Relaxed structures from a DFT study of the gas-phase protolysis SnCl4 + CH3CH(CH3)OH → Sn(CH3CH(CH3)O)Cl3 + HCl

They can include metastable forms and fragments. Learned potentials proposed many of the starting structures.

The reactants' complex (3 C, 4 Cl, 8 H, 1 O and 1 Sn atoms, singlet), relaxed in ωB97X-D3(BJ):
17
pbc="F F F"
Sn -2.147 -1.25 -0.874
Cl -2.797 0.914 -0.438
Cl -1.19 -1.669 -2.932
Cl -1.54 -2.438 0.996
Cl -4.212 -2.212 -1.274
C 0.789 1.808 0.057
H 1.592 1.826 -0.7
H -0.117 2.263 -0.369
H 1.121 2.421 0.908
C 0.514 0.386 0.516
H -0.313 0.38 1.241
C 1.724 -0.319 1.107
H 1.464 -1.349 1.393
H 2.075 0.217 2.002
H 2.552 -0.352 0.38
O 0.003 -0.401 -0.597
H 0.483 -0.226 -1.417
